{"compound": "hydroxylated monoclinic HfO2(-111), with 2.3 terminal OH and 2.3 bridging OH per nm²", "system": "surface O atom (bonded to 2 Hf, and to Ge of the adsorbate; 0.7 Å below the adsorbate-free surface's top heavy atom) beside reacted GeCl4 (split into Cl3Ge (on Hf and O) and Cl (on Hf)), coverage 0.76 per nm²", "method": "HSE06 ΔSCF on r2SCAN+rVV10 geometries", "remark": "its lab check passed, but had no case like this; other products may be lower", "E_B(O 1s) (adsorbate-free surface E_vac = 0, calibrated to one experimental line) [eV]": 535.41, "ΔE_B(O 1s) relative to the substrate line [eV]": 0.22}
{"compound": "SiO2 (amorphous, dried, strained and exposed Si, free OH: 1.4/nm²)", "system": "surface O atom (bonded to Si, and to Al of the adsorbate; 0.5 Å below the adsorbate-free surface's top heavy atom) beside the adsorbed product of the step O-H* + AlMe3 → O-AlMe2* + CH4, coverage 0.69 × 10¹⁴ cm⁻²", "method": "HSE06 ΔSCF on r2SCAN+rVV10 geometries", "remark": "its lab check passed, but had no case like this; one small patch, and a learned potential made the glass; the surface is metastable, as it has a lower form; the product may have lower forms", "E_B(O 1s) (adsorbate-free surface E_vac = 0, calibrated to one experimental line) [eV]": 536.58, "ΔE_B(O 1s) relative to the substrate line [eV]": -1.58}
{"compound": "hydroxylated α-Al2O3(0001) slab carrying 15.3 bridging OH groups per square nanometer of surface", "system": "surface O atom (bonded to 2 Al, and to Al of the adsorbate; level with the adsorbate-free surface's top heavy atom) beside the adsorbed product of the step O-H* + AlMe2(OiPr) → O-AlMe(OiPr)* + CH4, coverage 0.73 × 10¹⁴ cm⁻²", "method": "PBEsol ΔSCF on r2SCAN+rVV10 geometries", "remark": "its lab check passed, but had no case like this; the product may have lower forms", "E_B(O 1s) (adsorbate-free surface E_vac = 0, calibrated to one experimental line) [eV]": 534.01, "ΔE_B(O 1s) relative to the substrate line [eV]": -0.33}